First-principles data

According to r2SCAN+rVV10, MoPt2-type Ni$_2$V (+1.5% shear, axes [010] and [100]) has a density of states N(E) averaged over approximately E$_F$ ± 0.2 eV of 0.807 states/eV per atom, an average Fermi velocity of 3.659 10⁵ m/s, a total energy per atom referenced to zero strain of 1.152 meV atom⁻¹ and a shear stress component of 2.233 GPa.